Simulation summary

[r2SCAN meta-GGA] rhombohedral magnesium platinum oxide MgPtO3 (space group R-3, #148), temperature: 300: c-axis lattice thermal conductivity at room temperature from the Boltzmann transport equation with r2SCAN = 13.74 W m-1 K-1
[r2SCAN+rVV10] orthorhombic SnK2Cl2F2 (space group Pnma, #62), (010) surface: ionization potential (IP) = 5.83 eV
[Eliashberg theory (on r2SCAN's linear response, with PBEsol's spin-orbit correction)] orthorhombic Sc2SbS (space group Pnma, #62): Sommerfeld coefficient γ (r2SCAN, SOC-corrected where applicable) = 3.91 mJ/(mol K²), anisotropic Eliashberg Tc (r2SCAN, with any spin-orbit correction) = 0.0 K, r2SCAN electron-phonon coupling constant λ including any spin-orbit correction = 0.18, isotropic Eliashberg Tc (r2SCAN, SOC-corrected where applicable) = 0.0 K, electron–phonon coupling constant times mean square phonon energy = 111 meV², ω_log (r2SCAN, with any SOC correction) = 22.1 meV
[Boltzmann equation in r2SCAN+rVV10, with Be's mass set to 3] zinc-blende BeSe (space group F-43m), temperature: 300, mass of: Be, mass: 3.0: Tr(κph)/3 at room temperature from the phonon Boltzmann equation at the r2SCAN level, with one atomic species assigned a different mass = 107.05 W m-1 K-1, lattice thermal conductivity along the most conductive direction at room temperature (BTE, r2SCAN, atomic mass of one element changed) = 107.05 W m-1 K-1, κ_lat along the lowest-conductivity axis (T = 300 K, BTE, r²SCAN, mass of one atomic species changed) = 107.05 W m-1 K-1, ratio of maximum to minimum directional lattice thermal conductivity at room temperature from the Boltzmann transport equation with r2SCAN and an altered atomic mass for one element = 1.00, direction-averaged κL at room temperature without isotope scattering (r2SCAN phonon BTE, modified atomic mass for one element) = 197.70 W m-1 K-1, average phonon linewidth-to-frequency ratio at room temperature from the r2SCAN Boltzmann transport equation with the mass of one element modified = 0.47 %